Calculated properties

MnMgTe2 (No. 115)
functional: r²SCAN+DMFT at 600 K with no U on the anions
optical absorption coefficient α at λ = 633 nm (DMFT): 0.0 per μm
PM-state gap in the DMFT optical-response calculation: 2.4 eV